With HSE12, we obtain for monoclinic Zr3Ru2Si4(010) surface (space group C2/m, no. 12) (6.0 Å film) a vacuum work function of 4.21 eV.
Calculations on the (110) surface of Ba3O (space group Cmme) (9.0 Å film) with DFT (PBEsol) yield a vacuum work function of 2.20 eV.
Calculations on the (100) surface of TiV2WN2 (space group Imm2) (7.9 Å film) with DFT (PBEsol) yield a vacuum work function of 3.82 eV.
With r2SCAN+SOC, we obtain for orthorhombic BaCa2Sn(001) surface (space group Cmcm, no. 63) (4.5 Å film) a vacuum work function of 2.35 eV.
With HISS, we obtain for tetragonal BaPdSi3(100) surface (space group I4mm, no. 107) (6.6 Å film) a vacuum work function of 3.65 eV.
With r2SCAN+rVV10, we obtain for the (100) surface of Hf2TiCrN4 (space group I-4m2) (10.9 Å film) a vacuum work function of 2.75 eV.
Calculations on tetragonal Ru4RhAl5(110) surface (space group P4/mmm, no. 123) (8.4 Å film) with HSE12s+SOC yield a vacuum work function of 4.83 eV.
With hybrid DFT (HSE06), we obtain for trigonal Y2ZrZn3(10-10) surface (space group P-3m1, no. 164) (4.2 Å film) a vacuum work function of 3.09 eV.
With hybrid DFT (HSE06), we obtain for rhombohedral PtAu3(11-20) surface (space group R-3m, no. 166) (8.5 Å film) a vacuum work function of 4.87 eV.
Calculations on the (0001) surface of RhPd2In6 (space group P-3m1) (10.8 Å film) with WC yield a vacuum work function of 3.79 eV.
With DFT (PBEsol), we obtain for a (0001) film of Cu3Sn (about 8 Å thick, with In for the outermost Sn) a vacuum work function of 4.63 eV.
With DFT (r2SCAN), we obtain for tetragonal MgPd5Ag4(110) surface (space group P4/mmm, no. 123) (8.9 Å film) a vacuum work function of 4.59 eV.
Calculations on tetragonal PdCuZnAl(110) surface (space group P4mm, no. 99) (12.9 Å film) with HISS yield a vacuum work function of 4.76 eV.
Calculations on tetragonal Pt7Ga2Sn(100) surface (space group I4/mmm, no. 139) (6.1 Å film) with hybrid DFT (HSE06) yield a vacuum work function of 5.03 eV.
With DFT (PBEsol), we obtain for tetragonal Ir4CuAl5(110) surface (space group P4/mmm, no. 123) (8.4 Å film) a vacuum work function of 5.03 eV.
With DFT (LDA), we obtain for a 2D sheet of monoclinic Ag2BrCl3 (space group Pm, no. 6) (5 layers) (remark: doubtful) a vacuum work function of 6.96 eV.
Calculations on tetragonal Fe3Co2Ni(110) surface (space group P4mm, no. 99) (5.2 Å film) with HISS yield a vacuum work function of 4.01 eV.
With hybrid DFT (HSE06), we obtain for orthorhombic CaYCu2Ga4(110) surface (space group Amm2, no. 38) (7.1 Å film) a vacuum work function of 3.13 eV.
With DFT (LDA), we obtain for monoclinic Y2IrNi(100) surface (space group P21/m, no. 11) (5.2 Å film) a vacuum work function of 2.39 eV.
Calculations on orthorhombic Ru3CuAl6(010) surface (space group Amm2, no. 38) (8.7 Å film) with DFT (LDA) yield a vacuum work function of 4.86 eV.
Calculations on tetragonal PtAl4Ge(101) surface (space group P4/mmm, no. 123) (10.3 Å film) with DFT (r2SCAN) (remark: doubtful) yield a vacuum work function of 3.97 eV.
With HISS, we obtain for a (110)-cut slab of Pd8ZnIn2 (about 12 Å thick (on the ordered crystal's own axes), with Tl for the outermost In) a vacuum work function of 4.40 eV.
Calculations on cubic TiNiSb(110) surface (space group F-43m, no. 216) (6.2 Å film) with HISS yield a vacuum work function of 4.32 eV.
With r2SCAN+D3(BJ), we obtain for hexagonal ZrTa2(10-10) surface (space group P63/mmc, no. 194) (14.4 Å film) a vacuum work function of 3.85 eV.